DFT results

crystal, space group, case, method, remark, result
tetragonal TiMo2Al2, P4/mbm, -, SevenNet-l3i5 (machine-learned potential), doubtful: it relaxed to a cell whose proportions differ from the given one's by over 8%, elastic tensor component C44 114.0 GPa; ν (Hill average) 0.290; longitudinal sound speed in the polycrystalline material 6.684 km s⁻¹; polycrystalline transverse sound velocity 3.632 km s⁻¹; Debye temperature derived from elastic moduli 484.7 K
trigonal TaNbInB, P-3m1, on the lattice of TaNbInC, MACE-MPA-0 (machine-learned potential), -, elastic tensor component C44 85.44 GPa; ν (Hill average) 0.317; longitudinal sound speed in the polycrystalline material 5.176 km s⁻¹; polycrystalline transverse sound velocity 2.679 km s⁻¹; Debye temperature derived from elastic moduli 353.5 K
tetragonal LiIn2AsS2, I-4m2, -, PET-MAD-S 1.6+D3(BJ) (machine-learned potential), -, elastic tensor component C44 30.03 GPa; ν (Hill average) 0.294; longitudinal sound speed in the polycrystalline material 4.226 km s⁻¹; polycrystalline transverse sound velocity 2.284 km s⁻¹; Debye temperature derived from elastic moduli 262.7 K
Sc2PdGa2, P4/mbm, -, SevenNet-l3i5 (machine-learned potential), -, elastic tensor component C44 43.51 GPa; ν (Hill average) 0.365
tetragonal ReNi5Al, P4/mmm, -, PET-OMat-S (machine-learned potential), -, elastic tensor component C44 98.49 GPa; highest Γ-point phonon frequency of the simulation cell 398.3 cm-1; ν (Hill average) 0.331; longitudinal sound speed in the polycrystalline material 5.186 km s⁻¹; polycrystalline transverse sound velocity 2.604 km s⁻¹; Debye temperature derived from elastic moduli 374.5 K
cubic PtCuGaMg, F-43m, -, PBEsol, -, elastic tensor component C44 70.91 GPa; ν (Hill average) 0.402
hexagonal SrCoNi4, P-6m2, -, PET-OMat-S (machine-learned potential), -, elastic tensor component C44 56.05 GPa; ν (Hill average) 0.312; longitudinal sound speed in the polycrystalline material 4.833 km s⁻¹; polycrystalline transverse sound velocity 2.528 km s⁻¹; Debye temperature derived from elastic moduli 345.3 K
ScCo2TaO6, R3, -, PET-OMat-S (machine-learned potential), -, elastic tensor component C44 71.44 GPa; ν (Hill average) 0.319; longitudinal sound speed in the polycrystalline material 6.382 km s⁻¹; polycrystalline transverse sound velocity 3.289 km s⁻¹; Debye temperature derived from elastic moduli 487.9 K
tetragonal Ti5W4, I4/mmm, -, PET-OMAD-S (machine-learned potential), -, elastic tensor component C44 33.36 GPa; ν (Hill average) 0.392; longitudinal sound speed in the polycrystalline material 4.230 km s⁻¹; polycrystalline transverse sound velocity 1.783 km s⁻¹; Debye temperature derived from elastic moduli 238.6 K
BaCaTe2, P4/mmm, -, PET-OMAD-S (machine-learned potential), -, elastic tensor component C44 12.73 GPa; ν (Hill average) 0.273; longitudinal sound speed in the polycrystalline material 3.621 km s⁻¹; polycrystalline transverse sound velocity 2.024 km s⁻¹; Debye temperature derived from elastic moduli 200.9 K
tetragonal CaCoPdGe2, I-4m2, -, PET-OMat-S (machine-learned potential), -, elastic tensor component C44 42.99 GPa; ν (Hill average) 0.315; longitudinal sound speed in the polycrystalline material 4.475 km s⁻¹; polycrystalline transverse sound velocity 2.327 km s⁻¹; Debye temperature derived from elastic moduli 296.2 K
tetragonal LaCu2Ga2, P4/nmm, on the lattice of SrCu2Ga2, MACE-MPA-0 (machine-learned potential), -, elastic tensor component C44 35.73 GPa; ν (Hill average) 0.303; longitudinal sound speed in the polycrystalline material 3.841 km s⁻¹; polycrystalline transverse sound velocity 2.040 km s⁻¹; Debye temperature derived from elastic moduli 252.6 K
rhombohedral SrAuS2, R-3m, -, MACE-MPA-0 (machine-learned potential), doubtful: the cell's symmetry or starting geometry may have kept it from a lower structure, elastic tensor component C44 3.08 GPa
hexagonal manganese carbodiimide (MnCN2), P6_3/mmc, -, HISS, not the ground state, elastic tensor component C44 11.84 GPa; maximum site-projected spin moment 4.515 μ_B; ν (Hill average) 0.367
MgLuCu2, Fm-3m, -, r2SCAN, -, elastic tensor component C44 36.66 GPa; ν (Hill average) 0.326; longitudinal sound speed in the polycrystalline material 3.969 km s⁻¹; polycrystalline transverse sound velocity 2.017 km s⁻¹; Debye temperature derived from elastic moduli 260.9 K
rhombohedral Li2InAsI6, R-3, -, MACE-MPA-0 (machine-learned potential), -, elastic tensor component C44 5.64 GPa; ν (Hill average) 0.255; longitudinal sound speed in the polycrystalline material 2.203 km s⁻¹; polycrystalline transverse sound velocity 1.264 km s⁻¹; Debye temperature derived from elastic moduli 123.8 K